According to DFT-r2SCAN, Cd2 P1 Rh3 (P4₁32) has a volume of 15.5 Å³ per atom.